Calculated properties

copper dialuminide (I4/mcm), pair of carbon and oxygen interstitials, θ-phase supercell with 96 lattice sites by RPBE on rescaled r²SCAN geometries (remark: not checked against measurements; only an order of magnitude, with no vibrational entropy) => common logarithm of the equilibrium pair formation constant at 100 °C (pairs over the product of unbound solutes, each normalised per host atom, at infinite dilution) 2.3, common logarithm of the equilibrium pair formation constant at 400 °C (pairs over the product of unbound solutes, each normalised per host atom, at infinite dilution) 1.9
delta-ZnCl2 (100), reaction Zn* + 2 Cl* + Hacac(g) → Zn vacancy + ZnCl(acac)(g) + HCl(g) at a top Zn atom (originally bonded to 4 Cl), 1.82 nm² supercell by r²SCAN+rVV10 (remark: this method missed its lab check on which materials etch) => overall reaction energy, normalized per atom removed 2.65 eV
gas-phase dissociative ionization e⁻ + WO2(NMe2) → WO(NMe2)⁺ + O + 2 e⁻ by B2GP-PLYP-D3(BJ)//ωB97X-D3(BJ) (remark: not checked against measurements; a ground state's spin is unsure) => thermochemical threshold at 0 K 14.70 eV
Si (Fd-3m), interstitial Mg at the 90° Shockley partial, Burgers vector 1/6⟨112⟩, line along ⟨110⟩, glide plane (111), core structure: glide set, with the double-period reconstruction, one defect per 15.4 Å of line by r²SCAN (remark: this method missed its lab check) => segregation energy to the dislocation with EF at VBM + 0.07 eV, sign chosen so that positive means attraction 0.73 eV, segregation energy to the dislocation with EF at VBM + 0.59 eV, sign chosen so that positive means attraction 1.05 eV